Relaxed structures from a DFT study of an ordered monolayer of the thiol C12H23F3S (R-SH → RS* + H*, R = 12,12,12-trifluorododecyl, H* on a surface anion) on bare AlN(10-10)

They can include metastable forms, forms that only their symmetry keeps from distorting, and reference structures, such as a clean host or a free molecule. Many lattices were held, and may come from another functional. Learned potentials proposed many of the starting structures, and made any amorphous part.

A slab (24 Al, 24 C, 6 F, 46 H, 24 N and 2 S atoms), relaxed in rev-vdW-DF2 with the first 24 atoms held:
126
Lattice="-7.8182 1.4622 0 -0.3952 -5.8486 0 0 0 48" pbc="T T F"
N -2.651 -4.917 1
N -7.731 -1.993 1
N -4.993 -0.531 1
Al -6.907 -3.536 1.201
Al -4.17 -2.074 1.201
Al -1.432 -0.612 1.201
Al -1.557 -3.671 1.763
N -5.19 -3.458 1.84
N -2.452 -1.996 1.84
Al -6.638 -0.746 1.763
Al -3.9 0.716 1.763
N -7.532 0.928 1.84
N -1.293 -4.165 3.64
N -6.374 -1.241 3.64
N -3.636 0.221 3.64
Al -0.405 -5.829 3.68
Al -5.485 -2.905 3.68
Al -2.747 -1.443 3.68
Al -2.936 -4.384 4.512
N -6.57 -4.168 4.535
Al -0.198 -2.921 4.512
N -3.832 -2.706 4.535
N -1.094 -1.244 4.535
Al -5.279 0.003 4.512
N -2.654 -4.893 6.319
Al -6.854 -3.642 6.346
Al -4.11 -2.181 6.345
Al -1.369 -0.724 6.342
N -5.018 -0.509 6.327
N -7.745 -1.967 6.355
Al -4.313 -5.094 7.188
N -5.223 -3.42 7.242
N -2.447 -1.979 7.222
Al -1.576 -3.656 7.251
Al -6.642 -0.728 7.268
N -7.544 0.953 7.269
N -3.616 0.208 8.933
Al -2.78 -1.482 9.023
Al -0.405 -5.827 9.057
N -1.313 -4.181 9.095
Al -5.434 -2.881 9.073
N -6.37 -1.218 9.13
Al -3.051 -4.33 9.91
N -6.545 -4.201 9.93
N -3.827 -2.686 9.892
N -1.1 -1.247 9.914
Al -5.165 0.019 9.948
Al -0.228 -2.924 9.994
H -6.665 -3.838 10.893
H -1.351 -0.956 10.872
S -3.635 0.351 11.856
S -8.009 -2.159 12.145
H -4.448 -3.153 12.26
H -7.711 0.256 12.466
C -4.29 -4.018 12.927
C -7.862 -0.609 13.136
H -3.306 -3.884 13.408
H -2.168 -1.761 13.381
H -6.376 -4.141 13.49
H -6.951 -0.697 13.749
C -5.386 -4.106 13.977
C -1.268 -1.852 14.016
H -5.243 -1.967 14.229
H -1.431 -5.564 14.257
H -1.417 -2.748 14.65
H -4.888 0.824 14.583
C -5.303 -2.866 14.876
C -1.137 -0.612 14.9
H -7.415 -2.637 15.283
H -3.255 -0.369 15.256
H -4.351 -2.89 15.44
H -0.202 -0.674 15.491
C -6.468 -2.706 15.85
C -2.323 -0.437 15.847
H -2.483 -4.155 16.131
H -6.192 -0.577 16.12
H -6.556 -3.614 16.478
H -2.429 -1.346 16.474
C -2.585 -5.065 16.755
C -6.311 -1.481 16.751
H -0.598 -2.617 17.144
H -4.697 -4.779 17.154
H -1.643 -5.14 17.331
H -5.369 -1.568 17.326
C -3.753 -4.882 17.724
C -7.476 -1.268 17.717
H -3.452 -2.762 18.036
H -7.146 0.849 18.011
H -7.609 -2.177 18.337
H -3.475 0.05 18.335
C -3.576 -3.678 18.648
C -7.282 -0.06 18.631
H -5.672 -3.329 19.079
H -1.556 -1.143 19.054
H -2.628 -3.79 19.211
H -6.337 -0.179 19.196
C -4.726 -3.475 19.634
C -0.613 -1.296 19.612
H -0.621 -5.042 19.955
H -4.362 -1.37 19.994
H -4.864 -4.398 20.231
H -0.764 -2.212 20.217
C -4.492 -2.3 20.583
C -0.367 -0.116 20.551
H -2.421 0.378 21.041
H -3.539 -2.456 21.121
H -6.55 -1.828 21.078
H -7.235 1.184 21.092
C -5.617 -2.107 21.601
C -1.49 0.1 21.567
H -1.348 -3.696 22.091
H -5.813 -3.061 22.119
H -1.693 -0.845 22.099
H -5.078 -0.062 22.16
C -1.517 -4.668 22.583
C -5.263 -1.039 22.638
H -0.588 -4.931 23.116
F -3.792 -4.113 23.079
F -7.54 -0.464 23.087
H -4.346 -1.313 23.186
C -2.57 -4.451 23.637
C -6.339 -0.828 23.67
F -6.596 -1.954 24.398
F -2.398 0.28 24.39
F -2.248 -3.44 24.489
F -6.027 0.165 24.548

A slab (24 Al, 24 C, 6 F, 46 H, 24 N and 2 S atoms), relaxed in rev-vdW-DF2 with the first 24 atoms held:
126
Lattice="8.2133 4.3864 0 -2.3426 4.3864 0 0 0 48" pbc="T T F"
N 0.482 2.393 1
N 3.22 3.856 1
N 5.958 5.318 1
Al 1.306 0.851 1.201
Al 4.044 2.313 1.201
Al 6.782 3.775 1.201
Al -1.162 2.178 1.763
Al 1.576 3.64 1.763
N -2.057 3.853 1.84
Al 4.313 5.102 1.763
N 0.681 5.315 1.84
N 3.419 6.777 1.84
N -0.898 1.683 3.64
N 1.839 3.146 3.64
N 4.577 4.608 3.64
Al -0.01 0.019 3.68
Al 2.728 1.481 3.68
Al 5.466 2.944 3.68
Al 0.197 2.927 4.512
Al 2.935 4.389 4.512
N -0.699 4.605 4.535
Al 5.672 5.851 4.512
N 2.039 6.067 4.535
N 4.776 7.529 4.535
Al 1.357 0.733 6.347
Al 4.103 2.209 6.335
N 0.452 2.405 6.324
N 3.225 3.888 6.316
Al 6.844 3.669 6.354
N 5.942 5.346 6.364
Al 1.562 3.663 7.169
N 0.682 5.339 7.207
Al -1.171 2.208 7.283
Al 4.293 5.123 7.254
N 3.4 6.804 7.264
N 6.131 8.267 7.264
N 1.865 3.127 8.919
Al 2.681 1.435 9.015
Al 5.462 2.957 9.044
Al 0.062 0.042 9.1
N -0.883 1.695 9.133
N 4.539 4.602 9.105
Al 0.258 3.031 9.908
Al 2.84 4.361 9.917
N -0.663 4.595 9.907
N 2.033 6.064 9.907
N 4.78 7.529 9.906
Al 5.66 5.855 9.994
H 1.818 6.329 10.882
H 4.604 7.862 10.873
S 1.873 3.27 11.813
H -1.589 3.06 12.239
S 5.638 5.199 12.156
H 0.298 4.96 12.473
C 1.113 4.441 13.006
H 2.411 6.193 12.975
C 6.417 6.655 12.985
H -0.823 1.934 13.381
C 2.042 5.435 13.693
H 4.593 7.583 13.657
H 0.657 3.786 13.766
H 0.659 0.377 14.098
H 2.941 4.925 14.082
C 5.541 7.225 14.094
H 2.691 2.177 14.414
C -1.976 3.984 14.831
C 1.276 6.122 14.829
H 5.277 6.421 14.808
H 4.719 3.599 14.857
H -1.03 3.616 15.275
H 6.797 5.015 15.489
C 4.397 2.818 15.573
H 0.945 5.351 15.554
C 7.729 4.617 15.929
H 0.568 2.122 15.964
H 2.982 6.775 15.996
H 2.64 3.877 16.262
H 5.068 8.222 16.647
C 0.247 1.341 16.683
C 3.567 3.449 16.692
H 4.642 5.325 16.788
H 1.181 0.935 17.118
H 3.229 2.655 17.389
H 6.7 6.792 17.355
C 4.302 4.53 17.481
C -0.589 1.981 17.789
H 0.496 3.853 17.862
H 5.223 4.104 17.922
H 2.528 5.578 18.146
H 7.289 5.582 18.495
C 0.157 3.066 18.564
C 3.451 5.154 18.587
H 4.502 7.044 18.692
H 1.082 2.633 18.995
H -1.581 4.16 19.257
H 3.111 4.358 19.279
C 4.18 6.238 19.38
C -0.671 3.697 19.684
H 0.451 5.543 19.8
H 5.111 5.822 19.807
H 4.735 2.852 20.077
H -1.023 2.904 20.37
C 0.112 4.738 20.482
C 3.331 6.832 20.503
H 6.661 4.369 20.628
H 1.034 4.266 20.874
H 3.022 6.019 21.189
H 0.781 1.489 21.278
C 6.393 3.533 21.3
C 1.677 0.96 21.65
H 4.996 7.522 21.7
H 2.878 2.769 21.784
H 4.602 4.514 22.084
H -1.02 4.549 22.322
C 2.566 1.93 22.429
C 5.535 4.055 22.454
F 6.675 6.153 22.527
H 1.136 5.803 22.772
H 5.252 3.239 23.138
C 6.233 5.092 23.295
F 0.78 3.216 23.372
C 1.938 2.536 23.659
F 7.329 4.594 23.931
F 2.784 3.453 24.239
F 5.409 5.621 24.244
F 1.637 1.613 24.607

A slab (24 Al, 24 C, 6 F, 46 H, 24 N and 2 S atoms), relaxed in rev-vdW-DF2 with the first 24 atoms held:
126
Lattice="8.2133 4.3864 0 -2.3426 4.3864 0 0 0 48" pbc="T T F"
N 0.482 2.393 1
N 3.22 3.856 1
N 5.958 5.318 1
Al 1.306 0.851 1.201
Al 4.044 2.313 1.201
Al 6.782 3.775 1.201
Al -1.162 2.178 1.763
Al 1.576 3.64 1.763
N -2.057 3.853 1.84
Al 4.313 5.102 1.763
N 0.681 5.315 1.84
N 3.419 6.777 1.84
N -0.898 1.683 3.64
N 1.839 3.146 3.64
N 4.577 4.608 3.64
Al -0.01 0.019 3.68
Al 2.728 1.481 3.68
Al 5.466 2.944 3.68
Al 0.197 2.927 4.512
Al 2.935 4.389 4.512
N -0.699 4.605 4.535
Al 5.672 5.851 4.512
N 2.039 6.067 4.535
N 4.776 7.529 4.535
Al 1.364 0.745 6.337
Al 4.105 2.207 6.348
N 0.481 2.423 6.322
Al 6.837 3.66 6.349
N 5.932 5.334 6.33
N 3.206 3.884 6.354
Al -1.177 2.206 7.191
Al 1.558 3.663 7.246
N -2.059 3.881 7.219
N 0.665 5.342 7.249
Al 4.301 5.133 7.267
N 3.394 6.805 7.254
Al 2.731 1.491 9.031
N -0.88 1.67 8.963
Al 8.169 4.365 9.041
Al 5.532 2.961 9.087
N 1.821 3.142 9.081
N 4.594 4.615 9.117
Al 0.147 2.907 9.931
N -0.681 4.593 9.883
Al 5.696 5.967 9.862
N 2.052 6.058 9.883
N 4.799 7.522 9.903
Al 2.93 4.395 9.977
H -0.937 4.868 10.847
H 1.848 6.377 10.85
S -0.558 1.776 11.803
S 2.863 3.612 12.092
H 5.056 4.525 12.636
H 3.804 6.644 12.722
H 0.035 4.546 12.939
C 4.068 4.523 13.132
C -0.087 2.444 13.442
H 0.993 2.25 13.497
C 3.674 5.935 13.563
C -0.343 3.909 13.761
H 2.604 5.953 13.837
H -1.427 4.106 13.856
H 4.173 3.888 14.026
H -0.576 1.791 14.185
H 6.75 4.12 14.543
H 5.601 6.304 14.467
H 2.819 2.017 14.762
C 4.537 6.357 14.759
H 1.493 4.087 14.866
C 0.415 4.26 15.049
C 4.249 7.742 15.328
H 5.525 3.425 15.614
H 4.409 5.609 15.566
C 0.219 5.683 15.563
H 1.494 1.467 15.796
H 0.132 3.547 15.849
H 6.18 7.99 16.275
H 7.357 5.832 16.406
H 3.407 3.745 16.602
H 2.135 5.84 16.559
C 5.111 8.061 16.55
C 1.064 5.976 16.804
C 7.181 5.045 17.165
H 4.949 7.28 17.32
C 3.186 2.986 17.379
H 6.111 5.124 17.434
H 2.115 3.117 17.626
H 0.84 5.223 17.586
H 0.895 0.846 18.13
H -0.219 3.104 18.26
C -0.175 0.943 18.397
H 5.104 3.156 18.369
H 4.003 5.429 18.469
C 4.031 3.267 18.62
C -0.42 2.318 19.014
C 3.79 4.648 19.226
H 7.849 4.551 19.162
H 6.722 6.806 19.274
H 3.822 2.496 19.387
H 2.716 4.757 19.472
H 1.504 2.489 19.992
H 0.413 4.732 20.226
H 5.701 4.814 20.233
C 0.432 2.564 20.258
H 4.64 7.07 20.432
C 4.626 4.901 20.48
C 0.169 3.913 20.927
H 0.247 1.756 20.989
C 4.356 6.259 21.127
H -0.905 4.012 21.161
H 4.424 4.104 21.217
H 3.275 6.371 21.311
H 2.07 3.998 21.99
F 3.381 2.058 22.127
C 0.992 4.061 22.207
H 6.203 6.362 22.286
F 7.489 4.409 22.368
C 5.116 6.412 22.446
H 0.762 3.253 22.919
C 0.774 5.352 22.936
H 4.855 5.601 23.144
C 4.841 7.701 23.16
F 1.83 1.12 23.375
F 5.867 3.453 23.514
F 1.585 5.478 24.024
F 5.574 7.834 24.299

A slab (16 Al, 12 C, 3 F, 23 H, 16 N and 1 S atoms), relaxed in rev-vdW-DF2 with the first 16 atoms held:
71
Lattice="-5.0804 2.9243 0 -0.3952 -5.8486 0 0 0 48" pbc="T T F"
N -4.994 -0.531 1
N -2.256 0.931 1
Al -4.17 -2.074 1.201
Al -1.432 -0.612 1.201
Al -1.557 -3.671 1.763
N -2.452 -1.996 1.84
Al -3.9 0.716 1.763
N -4.794 2.39 1.84
N -1.293 -4.165 3.64
N -3.636 0.221 3.64
Al -0.405 -5.829 3.68
Al -2.747 -1.443 3.68
Al -2.936 -4.384 4.512
Al -0.198 -2.921 4.512
N -3.832 -2.706 4.535
N -1.094 -1.244 4.535
Al -1.379 -0.718 6.342
N -5.012 -0.517 6.334
N -2.264 0.965 6.331
Al -4.105 -2.188 6.353
N -2.443 -1.984 7.234
Al -3.922 0.755 7.193
Al -1.564 -3.657 7.267
N -4.832 2.431 7.253
N -3.608 0.204 8.941
Al -2.762 -1.49 9.039
Al -5.45 -2.883 9.088
N -1.304 -4.157 9.174
N -3.84 -2.673 9.907
N -1.073 -1.284 9.924
Al -5.171 0.014 9.94
Al -2.674 1.534 9.9
H -1.275 -0.982 10.891
S -3.656 0.387 11.865
H -4.581 2.599 12.207
H -2.524 -3.098 12.593
C -4.078 1.877 12.869
C -3.201 -3.344 13.437
H -4.764 1.561 13.672
H -3.471 -2.37 13.885
H -0.451 -3.618 13.994
H -1.937 0.621 14.062
C -2.475 -4.207 14.467
C -1.119 -3.638 14.879
H -1.242 -2.584 15.199
H -2.723 1.529 15.362
H -3.491 -0.938 15.543
H -5.419 -2.564 15.685
C -0.451 -4.431 16.002
C -4.168 -0.957 16.419
H -4.28 0.1 16.734
H -1.122 -4.451 16.883
H -1.446 -1.327 17.083
H -3.448 -2.821 17.252
C -3.519 -1.755 17.549
C -2.133 -1.247 17.947
H -2.195 -0.17 18.191
H -4.183 -1.735 18.436
H -4.53 1.307 18.776
H -1.486 -3.081 18.9
C -1.555 -2.003 19.142
C -0.186 -1.493 19.59
H -0.248 -0.411 19.803
H -2.261 -1.931 19.991
F -2.447 0.993 20.404
H -4.694 -0.388 20.659
C -4.784 0.696 20.843
C -3.445 1.171 21.339
F -3.836 -3.341 21.65
H -0.418 -2.094 21.672
F -3.041 0.505 22.459

A slab (16 Al, 12 C, 3 F, 23 H, 16 N and 1 S atoms), relaxed in rev-vdW-DF2 with the first 16 atoms held:
71
Lattice="5.4756 2.9243 0 -2.3426 4.3864 0 0 0 48" pbc="T T F"
N 0.482 2.393 1
N 3.22 3.856 1
Al 1.306 0.851 1.201
Al 4.044 2.313 1.201
Al -1.162 2.178 1.763
Al 1.576 3.64 1.763
N -2.057 3.853 1.84
N 0.681 5.315 1.84
N -0.898 1.683 3.64
N 1.839 3.146 3.64
Al -0.01 0.019 3.68
Al 2.728 1.481 3.68
Al 0.197 2.927 4.512
Al 2.935 4.389 4.512
N -0.699 4.605 4.535
N 2.039 6.067 4.535
Al 1.357 0.732 6.349
Al 4.109 2.21 6.347
N 0.451 2.405 6.333
N 3.227 3.893 6.333
Al 1.562 3.665 7.176
N 0.677 5.338 7.21
Al -1.174 2.207 7.284
N 3.393 6.807 7.278
N 1.855 3.126 8.935
Al 2.687 1.438 9.018
Al 0.058 0.037 9.115
N -0.895 1.69 9.18
Al 0.248 3.047 9.917
Al 2.859 4.362 9.905
N -0.669 4.608 9.926
N 2.033 6.056 9.897
H 1.805 6.325 10.866
S 1.981 3.311 11.849
H 3.108 6.098 12.492
H 0.748 5.244 12.621
C 1.577 4.648 13.039
C 2.78 5.525 13.382
H 3.64 4.891 13.667
H 0.648 0.799 13.919
H 1.202 4.148 13.948
H 3.876 2.669 14.264
C 2.456 6.5 14.518
C -1.889 4.561 14.814
H -0.953 3.998 15.002
H 2.222 5.923 15.434
H 1.512 2.674 15.49
H -0.778 1.637 15.833
C 0.155 1.068 16.018
C 1.281 2.04 16.369
H 2.207 1.468 16.576
H -0.057 0.43 16.899
H 2.317 4.549 17.156
H 0.038 3.513 17.354
C 0.948 2.919 17.574
C 2.077 3.861 17.991
H 3 3.274 18.169
H 0.685 2.27 18.43
H 3.032 6.363 18.85
H 0.796 5.23 19.075
C 1.736 4.668 19.243
C 2.841 5.638 19.663
H 3.787 5.089 19.818
H 1.519 3.972 20.076
F 0.697 0.995 20.478
H 3.893 2.595 20.804
C 2.471 6.389 20.945
C -1.934 4.413 21.418
F -0.751 3.78 21.688
H 2.28 5.684 21.771
F 0.043 0.689 22.555

A slab (16 Al, 12 C, 3 F, 23 H, 16 N and 1 S atoms), relaxed in rev-vdW-DF2 with the first 16 atoms held:
71
Lattice="5.4756 2.9243 0 -2.3426 4.3864 0 0 0 48" pbc="T T F"
N 0.482 2.393 1
N 3.22 3.856 1
Al 1.306 0.851 1.201
Al 4.044 2.313 1.201
Al -1.162 2.178 1.763
Al 1.576 3.64 1.763
N -2.057 3.853 1.84
N 0.681 5.315 1.84
N -0.898 1.683 3.64
N 1.839 3.146 3.64
Al -0.01 0.019 3.68
Al 2.728 1.481 3.68
Al 0.197 2.927 4.512
Al 2.935 4.389 4.512
N -0.699 4.605 4.535
N 2.039 6.067 4.535
Al 1.364 0.741 6.345
N 0.471 2.416 6.329
N 3.204 3.88 6.341
Al 4.103 2.2 6.35
Al -1.169 2.212 7.221
Al 1.55 3.664 7.229
N -2.065 3.884 7.239
N 0.659 5.34 7.243
N -0.881 1.68 9.042
Al 2.771 1.485 9.074
Al 5.444 2.911 9.07
N 1.832 3.131 9.061
Al 2.884 4.496 9.723
N -0.684 4.585 9.874
N 2.046 6.059 9.908
Al 0.189 2.926 9.982
H -0.888 4.898 10.846
S 0.301 2.214 12.109
H 2.592 3.071 12.164
H 1.403 5.231 12.422
C 1.719 3.122 12.851
C 1.449 4.557 13.298
H 2.007 2.511 13.722
H 4.965 2.732 13.801
H 0.462 4.607 13.793
H 3.54 4.806 13.788
C 2.558 5.001 14.257
C 2.52 6.465 14.688
H 3.885 2.32 15.149
H -0.866 3.567 15.214
H 2.519 4.359 15.159
H 0.66 1.585 15.306
C -1.832 3.84 15.68
C 0.583 0.898 16.172
H 0.362 5.26 16.583
H 3.54 6.093 16.556
H -0.362 1.166 16.685
H 1.972 3.258 16.914
C 1.764 1.109 17.119
C 1.865 2.509 17.722
H -0.643 4.756 17.939
H 3.979 2.393 18.164
H 0.922 2.761 18.243
H 3.249 4.789 18.55
C 3.037 2.636 18.695
C 3.162 4.018 19.338
H 2.932 1.874 19.492
H -0.167 0.96 19.698
H 2.245 4.247 19.909
F -0.792 3.527 20.043
C 4.381 4.084 20.259
C -0.914 2.485 20.943
H 4.316 3.322 21.053
F 0.212 2.52 21.716
F 3.509 5.732 21.757

A slab (40 Al, 24 C, 6 F, 46 H, 40 N and 2 S atoms), relaxed in rev-vdW-DF2 with the first 40 atoms held:
158
Lattice="-1.9475 10.235 0 -7.8182 1.4622 0 0 0 48" pbc="T T F"
N -2.256 0.931 1
N -7.336 3.856 1
N -4.598 5.318 1
N -1.861 6.78 1
N -6.941 9.704 1
Al -6.512 2.313 1.201
Al -3.774 3.775 1.201
Al -1.037 5.237 1.201
Al -6.117 8.161 1.201
Al -3.379 9.623 1.201
Al -1.162 2.178 1.763
N -4.794 2.39 1.84
N -2.057 3.852 1.84
Al -6.243 5.102 1.763
Al -3.505 6.564 1.763
N -7.137 6.777 1.84
N -4.399 8.239 1.84
Al -8.585 9.489 1.763
Al -5.847 10.951 1.763
N -9.48 11.163 1.84
N -0.898 1.683 3.64
N -5.979 4.608 3.64
N -3.241 6.07 3.64
N -8.321 8.994 3.64
N -5.583 10.456 3.64
Al -0.01 0.019 3.68
Al -5.09 2.944 3.68
Al -2.352 4.406 3.68
Al -7.433 7.33 3.68
Al -4.695 8.792 3.68
Al -2.541 1.465 4.512
N -6.175 1.681 4.535
N -3.437 3.143 4.535
Al -7.621 4.389 4.512
Al -4.884 5.851 4.512
N -8.517 6.067 4.535
Al -2.146 7.314 4.512
N -5.78 7.529 4.535
N -3.042 8.991 4.535
Al -7.226 10.238 4.512
N -2.246 0.958 6.326
Al -3.709 3.663 6.342
N -7.371 3.877 6.336
N -4.605 5.336 6.316
Al -6.062 8.054 6.34
N -6.961 9.724 6.319
Al -6.463 2.203 6.352
Al -0.978 5.116 6.363
N -1.87 6.803 6.369
Al -3.311 9.508 6.353
Al -3.908 0.749 7.168
N -4.794 2.416 7.208
Al -6.264 5.134 7.182
Al -3.531 6.563 7.235
N -7.146 6.818 7.246
N -4.413 8.234 7.225
Al -8.589 9.545 7.248
Al -1.175 2.189 7.291
N -2.085 3.871 7.275
N -9.504 11.206 7.264
N -5.964 4.586 8.931
N -5.558 10.434 8.916
Al -5.131 2.897 9.016
Al -4.644 8.798 9.019
Al -2.289 4.379 9.115
N -3.276 6.024 9.132
Al -7.476 7.297 9.074
N -8.283 9.007 9.114
Al -7.802 1.471 9.164
N -0.912 1.689 9.187
Al -2.206 7.422 9.733
Al -2.616 1.387 9.944
N -6.151 1.689 9.895
N -3.442 3.099 9.938
Al -7.572 4.486 9.92
Al -4.992 5.825 9.905
N -8.498 6.058 9.927
N -5.767 7.529 9.892
N -3.055 8.977 9.917
Al -7.177 10.375 9.877
H -3.659 3.372 10.91
H -5.889 7.867 10.859
S -5.703 10.459 11.836
S -6.023 4.819 11.863
H -7.219 6.912 12.176
H -5.141 2.153 12.332
H -8.531 10.347 12.272
H -0.965 3.532 12.455
C -6.97 6.066 12.836
C -4.863 1.247 12.892
C -8.067 10.68 13.223
C -8.258 5.416 13.333
H -3.01 8.885 13.34
H -7.43 2.149 13.391
H -1.623 5.77 13.368
H -3.186 3.824 13.501
H -6.334 6.42 13.665
H -4.31 1.528 13.802
H -7.796 9.767 13.787
H -8.016 4.568 14
C -1.4 4.915 14.038
C -9.111 11.492 13.99
C -2.555 9.22 14.293
C -2.701 4.206 14.422
H -1.944 0.67 14.522
H -5.357 8.895 14.535
H -3.975 5.953 14.581
H -5.494 3.979 14.654
H -6.725 1.633 14.935
H -8.739 6.804 14.94
H -2.278 8.303 14.851
H -2.457 3.31 15.028
C -3.59 10.007 15.098
C -3.704 5.067 15.19
C -4.836 9.197 15.465
C -4.97 4.295 15.576
H -6.237 6.016 15.942
H -7.57 8.822 15.867
H -6.104 10.907 15.867
H -7.697 3.921 16.018
H -4.53 8.261 15.971
H -3.116 10.387 16.026
H -4.679 3.365 16.1
H -3.221 5.466 16.105
C -5.798 9.968 16.37
C -5.923 5.092 16.469
C -7.049 9.186 16.775
C -7.167 4.315 16.906
H -8.307 10.926 17.03
H -8.443 6.046 17.137
H -1.971 7.398 17.179
H -2.086 2.528 17.32
H -6.751 8.286 17.345
H -5.264 10.283 17.289
H -5.383 5.432 17.371
H -6.855 3.432 17.496
C -8.012 10.031 17.611
C -8.131 5.167 17.734
C -9.268 9.282 18.058
C -1.556 2.943 18.196
H -2.776 9.549 18.156
H -2.865 4.685 18.368
F -4.322 7.376 18.415
F -4.472 2.577 18.466
H -7.48 10.411 18.503
H -7.596 5.57 18.616
H -8.982 8.433 18.703
H -1.255 2.085 18.823
C -2.403 8.748 18.817
C -2.509 3.844 18.987
C -3.607 8.046 19.383
C -3.733 3.126 19.491
H -1.888 9.231 19.664
H -2.007 4.275 19.869
F -4.481 8.916 19.974
F -4.579 3.96 20.169
F -3.428 2.093 20.336
F -3.273 7.112 20.326

A slab (40 Al, 24 C, 6 F, 46 H, 40 N and 2 S atoms), relaxed in rev-vdW-DF2 with the first 40 atoms held:
158
Lattice="-1.9475 10.235 0 -7.8182 1.4622 0 0 0 48" pbc="T T F"
N -2.256 0.931 1
N -7.336 3.856 1
N -4.598 5.318 1
N -1.861 6.78 1
N -6.941 9.704 1
Al -6.512 2.313 1.201
Al -3.774 3.775 1.201
Al -1.037 5.237 1.201
Al -6.117 8.161 1.201
Al -3.379 9.623 1.201
Al -1.162 2.178 1.763
N -4.794 2.39 1.84
N -2.057 3.852 1.84
Al -6.243 5.102 1.763
Al -3.505 6.564 1.763
N -7.137 6.777 1.84
N -4.399 8.239 1.84
Al -8.585 9.489 1.763
Al -5.847 10.951 1.763
N -9.48 11.163 1.84
N -0.898 1.683 3.64
N -5.979 4.608 3.64
N -3.241 6.07 3.64
N -8.321 8.994 3.64
N -5.583 10.456 3.64
Al -0.01 0.019 3.68
Al -5.09 2.944 3.68
Al -2.352 4.406 3.68
Al -7.433 7.33 3.68
Al -4.695 8.792 3.68
Al -2.541 1.465 4.512
N -6.175 1.681 4.535
N -3.437 3.143 4.535
Al -7.621 4.389 4.512
Al -4.884 5.851 4.512
N -8.517 6.067 4.535
Al -2.146 7.314 4.512
N -5.78 7.529 4.535
N -3.042 8.991 4.535
Al -7.226 10.238 4.512
N -2.263 0.947 6.317
Al -3.713 3.665 6.342
N -4.61 5.337 6.327
Al -6.063 8.054 6.343
N -6.964 9.723 6.318
Al -6.46 2.202 6.354
N -7.358 3.885 6.354
Al -8.788 6.582 6.357
N -1.86 6.805 6.354
Al -3.314 9.504 6.352
Al -3.923 0.751 7.178
Al -1.194 2.18 7.242
N -4.806 2.43 7.223
N -2.073 3.868 7.247
Al -6.247 5.139 7.228
Al -3.521 6.579 7.219
N -4.417 8.241 7.224
N -7.143 6.816 7.265
Al -8.585 9.535 7.25
N -9.498 11.196 7.254
N -5.585 10.429 8.924
N -3.236 6.048 9.046
Al -4.656 8.8 9.026
N -0.937 1.646 9.108
Al -5.124 2.901 9.052
Al -2.301 4.392 9.073
N -5.959 4.611 9.057
Al -7.454 7.295 9.102
N -8.277 9 9.133
Al -9.748 11.683 9.142
Al -7.676 4.469 9.727
Al -2.206 7.423 9.739
Al -2.627 1.395 9.931
N -6.162 1.687 9.912
N -3.422 3.105 9.867
N -8.503 6.039 9.929
N -5.758 7.522 9.907
N -3.058 8.978 9.902
Al -7.186 10.372 9.898
Al -4.868 5.848 9.973
H -3.633 3.414 10.836
H -5.877 7.803 10.894
H -2.33 6.092 11.532
S -5.652 10.907 11.926
H -4.111 9.009 12.047
H -0.799 0.85 12.074
S -4.553 5.262 12.143
C -2.913 6.022 12.484
H -7.995 7.383 12.665
C -4.381 9.834 12.723
H -3.055 7.04 12.882
C -1.198 0.444 13.027
H -1.935 4.17 12.993
H -9.506 10.545 13.04
H -6.248 2.421 13.174
C -2.057 5.181 13.424
H -1.488 1.313 13.649
C -8.505 7.288 13.646
H -4.831 9.438 13.646
C -2.028 9.895 13.713
H -5.754 7.327 13.881
H -8.639 8.317 14.033
C -6.705 2.001 14.091
H -7.421 5.49 14.187
H -7.233 10.62 14.274
H -3.971 2.514 14.401
H -2.587 5.058 14.387
C -7.607 6.501 14.601
H -2.426 9.405 14.623
H -7.059 2.864 14.69
C -5.645 1.237 14.883
C -6.269 7.195 14.852
H -3.508 7.355 15.142
H -6.458 8.215 15.248
C -4.449 2.092 15.305
H -5.114 5.445 15.363
H -5.017 10.676 15.501
H -8.134 6.352 15.564
H -1.729 2.595 15.728
C -5.348 6.433 15.804
H -8.063 11.024 15.782
H -4.801 2.955 15.902
C -3.425 1.295 16.112
C -4.046 7.182 16.096
H -9.087 8.739 16.293
H -4.283 8.188 16.497
H -0.857 0.424 16.627
C -2.217 2.101 16.591
H -2.919 5.436 16.718
H -5.875 6.23 16.755
H -3.92 0.845 16.995
H -7.31 3.994 17.049
C -3.116 6.465 17.077
C -1.202 1.218 17.318
H -2.559 2.91 17.264
C -1.788 7.198 17.268
H -6.803 8.665 17.401
H -1.992 8.237 17.592
H -6.418 1.766 17.724
C -7.806 3.434 17.863
H -8.517 6.932 17.993
H -3.625 6.355 18.051
H -1.709 0.696 18.152
F -4.934 3.933 18.277
C -8.679 7.986 18.282
C -7.327 8.699 18.371
C -6.808 2.457 18.49
H -8.127 4.177 18.614
H -7.455 9.761 18.641
C -5.616 3.109 19.138
F -6.172 6.772 19.202
H -7.298 1.848 19.269
H -1.343 6.509 19.275
C -6.394 8.11 19.398
F -5.16 8.717 19.364
F -4.709 2.171 19.573
F -5.952 3.867 20.22
F -6.866 8.248 20.672
